Calculated properties

monoclinic zirconia, substitutional N impurity at the O site complexed with a substitutional Mg impurity at the Zr site, charge 0, spin 1/2, on the O site with 3 Zr at a mean 2.09 Å, about C1 symmetry, nucleus: Zr with 7 O at 2.06 to 2.28 Å, 3.02 Å from the atom with the most spin
functional: PBEsol on HSE06 geometries
CQ(⁹¹Zr): 34.0 MHz
atomic spin population (Voronoi partitioning): 0.010 electrons